Task: estimate the HSE06 result for a Co interstitial in zinc blende SiGe (an ordered alloy, charge 0, spin 3/2, about Td symmetry, nucleus: Co with 4 Si at 2.44 to 2.45 Å and 6 Ge at 2.80 to 2.81 Å, part of the defect and with the most spin) (remark: not checked against measurements).
Answer: quadrupole coupling eQVzz/h of ⁵⁹Co 0.00 MHz

Task: estimate the DD-PBE0 on HSE06 geometries result for Co replacing Ti in anatase (titanium(IV) oxide) (charge -1, spin 2, about Cs symmetry, nucleus: Co with 6 O at 1.88 to 2.09 Å, part of the defect and with the most spin) (remark: not checked against measurements).
Answer: quadrupole coupling eQVzz/h of ⁵⁹Co 200 MHz

Task: estimate the HSE06 result for Co replacing Al in aluminium nitride (AlN) (charge +1, spin 5/2, about C3v symmetry, nucleus: Co with 4 N at 1.90 Å, part of the defect and with the most spin) (remark: not checked against measurements).
Answer: quadrupole coupling eQVzz/h of ⁵⁹Co 13.7 MHz and field-gradient asymmetry η 0.00

Q: What does r2SCAN on HSE06 geometries give for Co replacing Si in sinoite (disilicon dinitride oxide) (charge 0, spin 5/2, about C1 symmetry, nucleus: Co with 1 O at 1.78 Å and 3 N at 1.81 to 1.84 Å, part of the defect and with the most spin) (remark: not checked against measurements)?
A: The quadrupole coupling eQVzz/h of ⁵⁹Co is 35.8 MHz.